Crystal; Space group; Functional; Result
SnAg2Mg2; P4/mbm, #127; DFT-r2SCAN; "average Mg Bader charge 1.56 e; average Ag Bader charge -1.32 e; average Sn Bader charge -0.48 e"
RuTiRhSe4; Cm, #8; DFT-r2SCAN; "average Rh Bader charge 0.22 e; average Ti Bader charge 1.60 e; average Ru Bader charge 0.38 e; average Se Bader charge -0.55 e"
RhMg2B6; Pbam, #55; DFT-r2SCAN; "average Mg Bader charge 1.71 e; average Rh Bader charge -0.20 e; average B Bader charge -0.54 e"
Zn4AgRh3; P4/mmm, #123; DFT-r2SCAN; "average Rh Bader charge -0.51 e; average Ag Bader charge -0.19 e; average Zn Bader charge 0.43 e"
CuPdMg2; P4/mmm, #123; DFT-r2SCAN; "average Mg Bader charge 1.57 e; average Pd Bader charge -1.87 e; average Cu Bader charge -1.27 e"
MnTl2CsBr6; P21/c, #14; r2SCAN+U+rVV10; "average Cs Bader charge 0.86 e; average Tl Bader charge 0.67 e; average Mn Bader charge 1.43 e; average Br Bader charge -0.60 e"
TaRhIr2; P4/mmm; DFT-r2SCAN; "average Ta Bader charge 1.74 e; average Rh Bader charge -0.34 e; average Ir Bader charge -0.70 e"
BiSn3Pt12; P4/mmm, #123; DFT-r2SCAN; "average Pt Bader charge -0.40 e; average Sn Bader charge 1.25 e; average Bi Bader charge 1.04 e"
Rh7Fe; Fm-3m, #225; DFT-r2SCAN; "average Fe Bader charge 0.83 e; average Rh Bader charge -0.12 e"
KBC9N3F5; P21/c, #14; DFT-r2SCAN; "average K Bader charge 0.91 e; average B Bader charge 2.09 e; average C Bader charge 0.50 e; average N Bader charge -1.37 e; average F Bader charge -0.67 e"
CaAl4S7; Pmn21; DFT-r2SCAN; "average Ca Bader charge 1.63 e; average Al Bader charge 2.35 e; average S Bader charge -1.58 e"
Hf2CuAl; Amm2; DFT-r2SCAN; "average Hf Bader charge 1.04 e; average Cu Bader charge -1.72 e; average Al Bader charge -0.37 e"
WSrF5; C2/c, #15; r2SCAN+U; "average Sr Bader charge 1.75 e; average W Bader charge 2.24 e; average F Bader charge -0.80 e"
ZrCrCuS4; Cm, #8; DFT-r2SCAN; "average Cu Bader charge 0.59 e; average Cr Bader charge 1.38 e; average Zr Bader charge 2.19 e; average S Bader charge -1.04 e"
GaCd2Mg6; P-62m, #189; DFT-r2SCAN; "average Mg Bader charge 1.39 e; average Cd Bader charge -2.66 e; average Ga Bader charge -3.04 e"
InAgLa; P-6m2, #187; DFT-r2SCAN; "average La Bader charge 1.42 e; average Ag Bader charge -0.79 e; average In Bader charge -0.63 e"